Simulation summary

Crystal; Method; Fully spin-polarised energy range at the top of the valence band [eV]; Opposite-spin CBM relative to the overall CBM [eV]
perovskite GdVO3; r²SCAN+U; 2.44; 0.97